r2SCAN, with independent particles predicts that Ta2GaC MAX phase (space group P63/mmc) has a film extinction coefficient at 365 nm of 2.70 and a Re(ñ) of the film at 365 nm of 3.13.